Calculated properties

Within r2SCAN on r2SCAN+rVV10 geometries, a (010)-oriented freestanding β-Ga2O3 (C2/m) film 10 cation layers thick (hkl in the 12.2 × 3.0 × 5.8 Å cell setting, 4 H2O/69 Å² adsorbed on each face) (remark: not checked against measurements) is found to have an energy relative to the bulk β (C2/m) phase and free H2O at 0 K of 7.6 meV per cation.